Computed values

Ca3CoMn6O16 (Cm); r2SCAN; V/N: 11.1 A^3/atom